Compound, Symmetry, Case, Method, Result
Hf3N2O3, Cmcm, "S(N) defect, at the defect's most favorable μ limit", r2SCAN with HSE06 band edges, formation energy at the VBM for charge state +1 -0.41 eV
CrPtZn2, Fm-3m, -, r2SCAN + spin-orbit coupling, m_orb(Cr) for M ∥ [1 1 −1] 0.000 Bohr magnetons; m_orb(Cr) for M ∥ [1 −1 0] 0.004 Bohr magnetons